Task: estimate the HSEsol result for a (110)-oriented ZnRhIrSi surface (F-43m) (thickness t = 4.2 Å) (remark: doubtful: it includes the strain energy of another functional's geometry).
Answer: surface energy 1.89 J/m2

Q: What does PBEsol+DMFT give for a neutral vacancy on the Al sublattice (14-fold site) in Al4Co3Mn (P4/mmm) (supercell of 32 atoms)?
A: The largest lasting moment of a d shell in the paramagnet is 2.721 μB and the largest instantaneous moment of a d shell is 3.074 μB.